Task: estimate the optB86b-vdW on r2SCAN geometries result for dissolved Al in TiB2 (space group P6/mmm) (rich limits set by the pure elements or spontaneous vacancies, ignoring other compounds) (remark: the same calculation in r2SCAN missed its lab check; may not be converged with the cell's size; this route is in doubt).
Answer: equilibrium activation energy Q for diffusion via Ti vacancies in the Ti-rich limit, measured from its lowest-energy site 11.21 eV and equilibrium activation energy Q for diffusion via Ti vacancies in the B-rich limit, measured from its lowest-energy site 7.46 eV

Q: What does r2SCAN give for Pt incorporated on the Zr sublattice in monoclinic ZrO<sub>2</sub> (charge -2)?
A: The q<sub>Bader</sub>(Zr) for one atom 4.6 Å from the defect center is 2.64 e.

Task: estimate the DLPNO-CCSD(T)/CBS//B3LYP-D4 plus ωB97M-V/SMD solvation result for the wet-etch step in which aqueous NH<sub>2</sub>O⁻ breaks the Si-O bond of the SiO<sub>2</sub> cluster model Si(OH)F<sub>2</sub>-OSiH<sub>3</sub> (3 further explicit waters, etchant at 1 mol/L, associative path) (remark: this method missed its lab check; the change with temperature is unreliable).
Answer: log10 of the reaction rate per bond in 1/s from the Eyring equation at 80 °C with 1 M etchant 1.3

Task: estimate the PBE0-D3(BJ)//ωB97X-D3(BJ) result for the NF + O channel of gas-phase FNO dissociation (remark: not checked against measurements).
Answer: BDE at 0 K 5.61 eV

Q: What does ωB97X-D3(BJ) give for gaseous Zr(NMe2)(OH)2⁻ (singlet, anion of: (dimethylamido)dihydroxozirconium) (remark: more diffuse functions might bind the anion more)?
A: The zero-point energy is 2.847 eV.

Task: estimate the one-shot HSE06 on r2SCAN+rVV10 orbitals and geometries result for a free-standing (100) slab of antipolar orthorhombic (Pbca) HfO<sub>2</sub> with 6 cation layers (indexed on a 10.0 × 5.2 × 5.0 Å cell, with 2 NH3 taken up on each face per 26 Å² cell) (remark: not checked against measurements).
Answer: surface energy σ (mean of both faces, relative to the crystal and free NH3 at 0 K) 0.83 J/m^2, energy above the monoclinic bulk (space group P21/c), with NH<sub>3</sub> referenced to the free molecule at 0 K 283.4 meV per cation, ΔE<sub>bulk</sub> of the parent phase relative to the m-phase (P21/c) 56.9 meV per cation and total-energy change on adsorption per NH<sub>3</sub> added to the pristine slab (negative if stabilizing) -0.927 eV

Task: estimate the r2SCAN result for an In atom (bonded to 5 O at 2.02 to 2.22 Å) in amorphous oxide of In and Ga in the atomic ratio 3:1 (defect-free, quenched sample 2) (remark: such values missed their lab check, which had only other elements; a learned potential made the glass; the sign means little, as η is near 1).
Answer: ¹¹⁵In quadrupole coupling C_Q (eQV_zz/h) -282 MHz and asymmetry η<sub>Q</sub> of the quadrupole coupling tensor 0.94

Q: What does harmonic transition-state theory on rev-vdW-DF2 give for the reaction Ni(Me-amd)* → Ni(CH3NC(CH3)NCH2)* + H* on Ni-terminated δ-Ni2Si(100) (axes b < a < c) (Me-amd: N,N'-dimethylacetamidinate) (remark: this method missed its lab check on barriers; the barrier may be too low, as DFT didn't follow the whole path)?
A: The log10 of the rate constant of the forward reaction in s⁻¹ at 200 °C is 5.6, the log10 of the rate constant of the forward reaction in s⁻¹ at 300 °C is 6.8, the log10 of the rate constant of the forward reaction in s⁻¹ at 400 °C is 7.8 and the log10 of the reverse reaction rate per site in s⁻¹ at unit coverages and 300 °C is 8.1.